Computed values

We ran MACE-MPA-0 (machine-learned potential) on ordered Hf0.5Ti0.5O2 [I-4m2] (-2.4% biaxial strain in the (001) plane) (remark: without LO-TO splitting) and found that its highest-frequency Γ mode without LO–TO splitting is 667 cm^-1.